antimony(III) selenide in P21/c by r²SCAN+rVV10 and r²SCAN → electron Fröhlich coupling constant 0.643, polaron binding energy for electrons 13 meV, electron polaron mass 0.42 m_e, Fröhlich coupling constant α for holes 0.797, polaron binding energy for holes 16 meV, hole polaron effective mass 0.62 m_e
AlSrSi5O2N7 in P1 by r²SCAN → electron Fröhlich coupling constant 2.50, polaron binding energy for electrons 128 meV, electron polaron mass 0.77 m_e, Fröhlich coupling constant α for holes 5.31, polaron binding energy for holes 285 meV, average LO phonon energy 49 meV